Computed values

monoclinic Zn₄CdO₅ (space group Cm, #8), +0.8% biaxial strain in the (001) plane by MACE-MPA-0 (machine-learned potential) -> energy relative to the unstrained cell 0.628 meV/atom, mean in-plane stress, positive in tension 0.952 GPa
Ga₃TeS₂, 2D sheet, +0.75% uniaxial strain in its plane, at right angles to a shortest lattice vector by PBE -> energy relative to the unstrained cell 0.331 meV/atom, uniaxial stress, positive in tension 0.509 N/m
6H-SiC (space group P63mc), +0.5% biaxial strain in the (0001) plane by Tersoff (force field) -> energy relative to the unstrained cell 0.900 meV/atom, mean in-plane stress, positive in tension 2.931 GPa
ZrSi2O6 (space group C222), +1.5% biaxial strain in the (001) plane by rigid-ion Morse (force field) -> energy relative to the unstrained cell 2.062 meV/atom, mean in-plane stress, positive in tension 1.248 GPa